Crystal & Symmetry & System & Method & Remark & Result \\
\hline
Cu1 Lu1 O2 & R-3m, #166 & under biaxial strain of +2% in the (10-10) plane, other dimensions fixed & MACE-MPA-0 (machine-learned potential) & - & energy relative to the unstrained cell 11.62 meV/atom; mean in-plane stress, positive in tension 6.074 GPa \\
V2Ni & Fmmm & +2% biaxial strain in the (010) plane, other dimensions held & MEAM (force field) & doubtful: it relaxed to a cell whose proportions differ from the given one's by over 8% & energy relative to the unstrained cell 13.68 meV/atom; mean in-plane stress, positive in tension 8.120 GPa \\
Ag3 F1 O4 S1 & P-43m, #215 & under uniaxial strain of -2% in the [110] direction & LDA & - & energy relative to the unstrained cell 0.264 meV/atom; uniaxial stress, positive in tension -0.322 GPa \\
Al2 In3 N8 Sc3 & P2/m, #10 & -3% strain along the [010] axis, no transverse cell relaxation & PET-OMAD-S (machine-learned potential) & - & energy relative to the unstrained cell 12.96 meV/atom; uniaxial stress, positive in tension -12.98 GPa \\
corundum-type V$_2$O$_3$ & R-3c, #167 & under biaxial strain of -3.6% in the (10-10) plane, other dimensions fixed & PBEsol & doubtful & energy relative to the unstrained cell 49.37 meV/atom; mean in-plane stress, positive in tension -24.90 GPa \\
chalcopyrite ZnSiP2 & I-42d & -2% uniaxial strain along [110] & vdW-DF2 & - & energy relative to the unstrained cell 3.386 meV/atom; uniaxial stress, positive in tension -2.634 GPa \\
HgMoO4 & C2/c & -2.4% biaxial strain in the (100) plane & r2SCAN+SOC & - & energy relative to the unstrained cell 4.622 meV/atom; mean in-plane stress, positive in tension -2.342 GPa \\
O5 Ta2 & Cmmm, #65 & shear strain of +3.6% between the [100] and [010] directions & PET-OMat-S (machine-learned potential) & - & energy relative to the unstrained cell 0.897 meV/atom; shear stress 0.541 GPa \\